First-principles data

At the HSE06 hybrid DFT level, an N atom (bonded to 3 Si at 1.76 to 1.78 Å; 1.8 Å from the defect's centre; 0.9 Å into the 4H-SiC from the interface) at a Si dangling bond (backed by two C and one N) (charge 0; spin moment 1 μB; 0.7 Å into the 4H-SiC from the interface) in a stack of nitrided SiO2 layer on (11-20)-oriented 4H-SiC (remark: one small model of the interface) shows a N IAO charge (ground state) of -1.06 e. According to HSE06 hybrid DFT, an N atom (bonded to 3 Si at 1.71 to 1.84 Å; 5.7 Å into the amorphous Si3N4 from the interface at the metal face (0001) of Al0.25Ga0.75N) in a stack of Si3N4 on polar-face Al0.25Ga0.75N (remark: one small model of the interface) has a N IAO charge (ground state) of -1.08 e. According to HSE06 hybrid DFT, an N atom (bonded to 3 Ga at 1.84 Å; 0.0 Å from the defect's centre; 1.0 Å into the GaN from the interface at the N face (000-1) of GaN) at an N dangling bond (backed by three Ga) (charge -1; 1.0 Å into the GaN from the interface at the N face (000-1) of GaN) in a stack of SiO2 on polar-face GaN (remark: one small model of the interface) has a N IAO charge (ground state) of -0.92 e.